First-principles data

With hybrid DFT (HSE06), we obtain for W on the Hf site paired with S on the O site in monoclinic hafnium dioxide [P2₁/c] (Q = 0, S = 1, O site, CN 3, avg. d(O–Hf) = 2.08 Å, ~C1) a net spin on all the Hf atoms of 0.08 electrons, a net spin on all the O atoms of 0.39 electrons, a net spin on all the S atoms of 0.06 electrons and a net spin on all the W atoms of 1.48 electrons.

With r²SCAN on HSE06 geometries, we obtain for Y on the Zr site paired with Y on the Hf site in HZO [Pc] (polar o-phase, (001) planes stacked Hf/Zr/Hf/Zr, q = -1, spin state S = 1/2, local symmetry ~C1) (remark: this charge is never the stable one) a net spin on all the Hf atoms of -0.03 electrons, a net spin on all the O atoms of 1.04 electrons, a net spin on all the Y atoms of 0.00 electrons and a net spin on all the Zr atoms of -0.01 electrons.

With PBEsol on HSE06 geometries, we obtain for Hf on Y's site next to a vacancy of Y in cubic Y2O3 [Ia-3] (charge -1, spin 1/2, on the Y site with 6 O at a mean 2.28 Å and the Y site with 6 O at a mean 2.28 Å, about C1 symmetry) (remark: this charge is never the stable one) a net spin on all the Hf atoms of 0.00 electrons, a net spin on all the O atoms of 1.02 electrons and a net spin on all the Y atoms of -0.02 electrons.

With hybrid DFT (HSE06), we obtain for Hf on Zr's site next to Ti on Zr's site in monoclinic ZrO2 [P21/c] (charge -1, spin 1/2, about C1 symmetry) a net spin on all the Hf atoms of 0.00 electrons, a net spin on all the O atoms of 0.07 electrons, a net spin on all the Ti atoms of 0.90 electrons and a net spin on all the Zr atoms of 0.02 electrons.

With PBEsol on HSE06 geometries, we obtain for an O monovacancy paired with Y on the Hf site in hafnium orthosilicate [I4₁/amd] (0 charge state, S = 1/2, symmetry close to Cs) (remark: this charge is never the stable one) a net spin on all the Hf atoms of 0.07 electrons, a net spin on all the O atoms of 0.34 electrons, a net spin on all the Si atoms of 0.52 electrons and a net spin on all the Y atoms of 0.07 electrons.